First-principles data

Task: estimate the vdW-DF-cx result for CsVAs₂O₇ in C2.
Answer: calculated band gap 0.2 eV